When adsorbed C* on the (111) facet of Al (Fm-3m) (C adsorption midway between close-packed steps (type B, triangular microfacet), 4-fold coordinated by terrace Al, C–C spacing 8.5 Å in the step direction, unreconstructed vicinal (332) with 13.1 Å terraces) is calculated with DFT (PBEsol) (remark: not checked against measurements; on a coarse k-mesh; may be a saddle), the relative energy ΔE with respect to the preferred site in the middle of the terrace is 0.56 eV.